DFT results

compound, space group, system, method, remark, result
the gas-phase oxidative addition Co(CO)2(NO) + CH3CH2I → Co(C2H5)I(CO)2(NO), -, -, PBE0-D3(BJ)//ωB97X-D3(BJ), the same calculation in ωB97M-V missed its lab check on transition metals' reaction enthalpies; spin-contaminated; the path may end in a higher isomer of the product, enthalpy change from reactants to products at 298 K -46.2 kJ/mol
NiAs-type nickel bismuthide, P63/mmc, -, RPBE, not checked against measurements, EPC constant λ 0.354; λtr (∥ a) 0.372; transport EPC constant λtr (c axis) 0.390; Allen-Dynes logarithmic average phonon frequency 10.5 meV
"bare WC(0001), ending in W", -, "H2 adsorbed, A = 0.88 nm², P = 10 Pa", transition-state theory on rev-vdW-DF2//r2SCAN+rVV10, not checked against measurements, "common logarithm of the fraction of sites occupied by the intact molecule at equilibrium at 250 °C, disregarding reactions -5.8"
amorphous In-Zn oxide (In:Zn = 1:1), -, "O atom (neighbours Zn at 1.92 Å (which has 4 O), In at 2.18 Å (6 O), In at 2.23 Å (5 O), In at 2.38 Å (3 O); 3.76 Å from the defect) at an O vacancy (charge 0; the missing O was bonded to 2 In and 1 Zn; nearest metals In at 1.7 Å, Zn at 2.0 Å, In at 2.2 Å, In at 3.1 Å and Zn at 3.8 Å)", r2SCAN with half a core hole, such values missed their lab check; a learned potential made the glass, "O K-edge XANES onset shift (same atom, with defect minus without) -0.30 eV; change in oxygen K-edge X-ray absorption centroid energy from that of the same atom without the defect -0.13 eV"
reaction Ru(cymene)(chd)(g) + (CH3)3CNH2(g) → Ru(s) + C6H6(g) + 13/2 C2H4(g) + HCN(g), -, "chd: 1,3-cyclohexadiene, cymene: p-cymene", optB88-vdW//rev-vdW-DF2, "this method missed its lab check, putting depositions too far uphill", reaction energy (electronic) 5.99 eV; Gibbs free energy change at 200 °C for gaseous reactants and products each at 1 bar 0.21 eV; Gibbs free energy change at 300 °C for gaseous reactants and products each at 1 bar -0.87 eV; Gibbs free energy change at 400 °C for gaseous reactants and products each at 1 bar -1.93 eV
"β-Si3N4(0001) with 6.0 NH2 and 6.0 NH per nm², after replacing 6.0 NH2 per nm² by Cl", -, "reaction NH2(surface) + 1/2 Cl2(g) → Cl(surface) + 1/2 N2(g) + H2(g), 1.50 nm² cell", rev-vdW-DF2//r2SCAN+rVV10, not checked against measurements, average reaction energy from zero to this coverage -0.36 eV
Al3Ti, I4/mmm, "off-center H on Al's site, the 4d Al site, D022 structure", DFT-r2SCAN, not checked against measurements, "relative formation energy of H (most stable site = 0) under extreme Al-rich conditions, at which a native defect forms at no energy cost 2.49 eV; relative formation energy of H (most stable site = 0) under extreme Ti-rich conditions, at which a native defect forms at no energy cost 1.83 eV; defect formation energy relative to the lowest-energy H site, with chemical potentials halfway between their extremes 2.16 eV"
atomic I adsorbed on Si-terminated C49-TiSi2(021) (axes a < c < b), -, -, detailed balance with unit sticking on RPBE//rev-vdW-DF2, the same calculation in rev-vdW-DF2 missed its lab check on binding energies, log10 of the desorption rate constant in s⁻¹ at 200 °C -9.0; log10 of the desorption rate constant in s⁻¹ at 300 °C -5.0; log10 of the desorption rate constant in s⁻¹ at 400 °C -2.1
the gas-phase dissociative electron attachment e⁻ + Rh(MeCp)(CO) → Rh(CO)⁻ + MeCp, -, -, PBE0-D3(BJ)//ωB97X-D3(BJ), not checked against measurements; a ground state's spin is unsure, thermochemical threshold Eth(0 K) 1.72 eV
gaseous AlH2(OSiMe3), -, name: dihydrido(trimethylsiloxo)aluminium, PBE0-D3(BJ)//ωB97X-D3(BJ), not checked against measurements, vertical ionization energy 9.59 eV; adiabatic ionization energy (AIE) 8.97 eV; electron affinity (adiabatic) 0.33 eV; VDE (anion) 1.24 eV
As on Ga's site with added H near the interface of Al2O3 on As-terminated In0.5Ga0.5As(001), -, "8.3 Å into the In0.5Ga0.5As from interface 1, the upper As-terminated (001) face of In0.5Ga0.5As against Al2O3", DFT-HSE06, one site in one model; the passivant doesn't stay bonded at the defect; not checked against measurements, "Eb(H) at constant q = +1 (vs. free H atom, Eb > 0 means bound) 2.11 eV; binding energy (BE) relative to gas-phase atomic H (EF − E_VBM = 0 in In0.5Ga0.5As, positive means bound) 1.90 eV; binding energy with respect to free atomic hydrogen for a mid-gap Fermi level in In0.5Ga0.5As (positive means favourable) 2.11 eV; energy cost of removing the bound H as a free atom with EF at the conduction band edge of In0.5Ga0.5As 2.03 eV"
one Pt atom on free-standing monolayer h-BN with a single N vacancy, -, -, rev-vdW-DF2 on r2SCAN+rVV10 geometries, not checked against measurements; leaving the opening costs more, "Ea for penetration of the sheet from above, from the landing site 4.02 eV; ΔE‡ for upward passage through the sheet, relative to the landing site on the lower face 4.02 eV"
rutile TiO2 with 1 Mg for Ti and 1 O vacancy in 8 formula units, -, "lowest arrangement found, (001) film at -2% biaxial strain, space group Cm, the ideal rutile cell's axes a ≤ b", DFT-PBEsol, the same calculation in PBEsol on the r2SCAN+rVV10 structure missed its lab check, "ε∞,aa 6.18; relative permittivity at optical frequencies for E ∥ b 6.18; cc component of the high-frequency dielectric tensor ε∞ 6.85"
amorphous InGaZnO4 quenched at 270 K/ps, -, "Zn atom (bonded to 5 O at 1.94 to 2.46 Å), defect-free, melt-quenched sample 2", DFT-r2SCAN, such values missed their lab check; a learned potential made the glass, C_Q (e²qQ/h) of ⁶⁷Zn -21.7 MHz; asymmetry parameter η of the electric field gradient tensor 0.79
wurtzite zinc oxide, P63mc, "Ag_Zn-H_i, defect charge 0, Cs point symmetry", DFT-r2SCAN, -, H-O bond distance at the defect site 0.981 Å; total spin moment m_spin 0 μ_B
CH3CHCH2* → CH2CHCH2* + H* on Rh(111) precovered with 9.9 CO/nm², -, supercell area of 1.01 nm², harmonic transition-state theory on RPBE//rev-vdW-DF2, any barrier to entering the layer is left out, log10 of the unblocked reaction probability per gas-surface encounter at 300 °C (no blocking by the layer) -23.6